Task: estimate the PBE result for potassium tetrafluoroborate [P6_222].
Answer: net magnetic moment μ 0.00 μB per atom

Q: What does r²SCAN+D4 give for silver sulfide [P4/nmm]?
A: The net magnetic moment μ is 0.00 μB per atom.

Task: estimate the PBE+U result for BaFe2O4 [Ama2].
Answer: net magnetic moment μ 0.00 μB per atom

Task: estimate the PBEsol result for LuLiOF2 [P2_1/c].
Answer: net magnetic moment μ 0.00 μB per atom

Task: estimate the r2SCAN result for Au2CsSb [I4_1/amd].
Answer: net magnetic moment μ 0.00 μB per atom

Task: estimate the rev-vdW-DF2 result for PbBiO2F [P3m1].
Answer: net magnetic moment μ 0.00 μB per atom

Q: What does r²SCAN+rVV10 give for RhAgP2Se6 [P2/c]?
A: The net magnetic moment μ is 0.00 μB per atom.

Task: estimate the r²SCAN+rVV10 result for YSrCsBr6 [Pc].
Answer: net magnetic moment μ 0.00 μB per atom

Q: What does r2SCAN give for GaCo4Mn [P3m1]?
A: The net magnetic moment μ is 1.67 μB per atom.

Task: estimate the r2SCAN result for InNi4Co [F-43m].
Answer: net magnetic moment μ 0.54 μB per atom

Q: What does r2SCAN give for V2BO6C [R32]?
A: The net magnetic moment μ is 0.50 μB per atom.

Q: What does r²SCAN+rVV10 give for Cs2CuZn2Se4 [Ibam]?
A: The net magnetic moment μ is 0.00 μB per atom.

Task: estimate the r2SCAN result for GaPt3BaLi [Amm2].
Answer: net magnetic moment μ 0.00 μB per atom

Q: What does r2SCAN give for CuRu2Tb2Si [C2/m] (remark: 4f moments left out; the magnetic order is undecided)?
A: The net magnetic moment μ is 0.07 μB per atom.

Q: What does PBE give for La3O2S2 [R-3m]?
A: The net magnetic moment μ is 0.00 μB per atom.

Q: What does r2SCAN give for InPd2Na2 [C2/c]?
A: The net magnetic moment μ is 0.00 μB per atom.